First-principles data

compound	symmetry	method	result
MgZn2O3	Cc	r²SCAN	mean bond length at the Zn site for 4-fold coordination 1.976 angstrom
ordered Zn0.75Cd0.25S0.25Se0.5Te0.25	Cm	HSE	mean bond length at the Zn site for 4-fold coordination 2.510 angstrom; mean bond length at the Cd site for 4-fold coordination 2.625 angstrom
ordered Mg0.5Zn0.5Se0.5Te0.5	Cc	r²SCAN	mean bond length at the Zn site for 4-fold coordination 2.563 angstrom; mean bond length at the Mg site for 4-fold coordination 2.683 angstrom
K2Na2MgZn3P4	Fmm2	r²SCAN	mean bond length at the Zn site for 4-fold coordination 2.513 angstrom
ordered Cd0.2Mg0.6Zn0.2S0.2Te0.8	Cm	HSE	mean bond length at the Zn site for 4-fold coordination 2.670 angstrom; mean bond length at the Mg site for 4-fold coordination 2.731 angstrom
Mg2Zn3CdSe2Te4	C2	r²SCAN	mean bond length at the Zn site for 4-fold coordination 2.607 angstrom; mean bond length at the Cd site for 4-fold coordination 2.800 angstrom
ordered Rb0.5Na0.5Mg0.75Zn0.25As	Fmm2	HSE	mean bond length at the Zn site for 4-fold coordination 2.655 angstrom
Mg4ZnS2SeTe2	Cm	r²SCAN	mean bond length at the Zn site for 4-fold coordination 2.474 angstrom; mean bond length at the Mg site for 4-fold coordination 2.626 angstrom
ordered Cd0.25Zn0.5Hg0.25Se0.75Te0.25	Cm	r²SCAN	mean bond length at the Zn site for 4-fold coordination 2.531 angstrom; mean bond length at the Hg site for 4-fold coordination 2.691 angstrom
ordered Zn0.5Hg0.5S0.25Se0.25Te0.5	Fmm2	r²SCAN	mean bond length at the Zn site for 4-fold coordination 2.544 angstrom